Computed values

compound & symmetry & case & experiment & method & remark & work function [eV] \\
\hline
CuZr2Si4(001) surface & Cmcm & thickness t = 9.2 Å & - & HSE06 & - & 4.4 \\
LaPdZn2Si & Imm2 & (010) surface, 8.6 Å film & - & r2SCAN & - & 3.5 \\
C40 TiSi2(0001) surface & P6222 & thickness t = 8.7 Å & TiSi2 (Fddd): work function = 3.95 eV & r2SCAN & - & 3.8 \\
Ni2Co(001) surface & Immm & thickness t = 3.7 Å & - & r2SCAN & - & 4.3 \\
La3In2Ga2 & C2/m & (010) surface, 4.1 Å film & - & HSE12 & - & 2.4 \\
Ru3V & - & (111) slab, approximately 9 Å thick, with Ir on the outermost Ru sites & - & PBEsol & - & 5.1 \\
AgIrLa2(11-20) surface & R-3m & thickness t = 8.4 Å & - & PBEsol & - & 3.3 \\
AlIn2La6(10-10) surface & P-62m & thickness t = 14.6 Å & - & LDA & - & 2.9 \\
La5Ag4Cu & P4/mmm & (101) surface, 10.8 Å film & - & vdW-DF-cx & - & 2.5 \\
MgHf4In5 & P4/mmm & (101) surface, 6.1 Å film & - & HSE06 & - & 3.7 \\
HfRh2Al5 & I4/mmm & (100) surface, 10.1 Å film & - & HSE06 & - & 4.6 \\
TcCl3 & C2/m & sheet, 1 layer & - & r2SCAN+D3(BJ) & - & 5.6 \\
NiPt5GeSi2(100) surface & I-4m2 & thickness t = 3.9 Å & - & HSE06 & - & 4.9 \\
NbWS2Te2 & Cm & sheet, 1 layer & - & HSE06+D3(BJ) & doubtful & 5.1 \\
Pd2PtZr(001) surface & Cmcm & thickness t = 6.9 Å & - & r2SCAN & - & 4.9 \\
SrTl & Pm-3m & (110) surface, 14.2 Å film & - & PBEsol & - & 3.2 \\
Ga4Ca(010) surface & C2/m & thickness t = 6.1 Å & - & PBEsol & - & 3.7 \\
AlCuTe2 & - & neutral v_Cu in a sheet, 36 atoms per supercell & - & PBEsol & - & 4.6 \\
AlZn3(11-20) surface & R-3m & thickness t = 8.4 Å & - & r2SCAN & - & 4.3 \\
NbCaB4 & - & (11-20) slab, approximately 8 Å thick, with Mg on the outermost Ca sites & - & PBEsol & - & 4.4 \\
Pd5Rh(101) surface & P4/mmm & thickness t = 5.3 Å & - & AM05 & - & 4.9 \\
YbAl3 & Pm-3m & (311) surface, 7.6 Å film & - & HSE06 & - & 3.5 \\
WTiO4 & P21212 & (100) surface, 11.6 Å film & - & PBEsol & - & 5.1 \\
Ru6NbTi5(001) surface & Immm & thickness t = 13.0 Å & - & r2SCAN & - & 4.5 \\
InZr6C(11-20) surface & R-3 & thickness t = 4.3 Å & - & r2SCAN & - & 3.4 \\
Ti2AgAl3 & P3m1 & (11-20) surface, 7.3 Å film & - & r2SCAN & - & 3.8 \\
In5ZnPd6(010) surface & C2/m & thickness t = 13.7 Å & - & LDA & - & 4.6 \\
MoV2Ti(110) surface & F-43m & thickness t = 8.6 Å & - & PBEsol & - & 4.6 \\
Co2Pd3Ni2 & R3m & (11-20) surface, 3.9 Å film & - & r2SCAN & - & 4.5 \\
Ga5CuPd6(001) surface & P2/m & thickness t = 12.3 Å & - & r2SCAN & - & 4.8 \\
RuRh2 & I4/mmm & (001) surface, 11.3 Å film & - & HISS & - & 4.8 \\
ScB4(100) surface & P4/mbm & thickness t = 13.8 Å & - & r2SCAN & - & 4.2 \\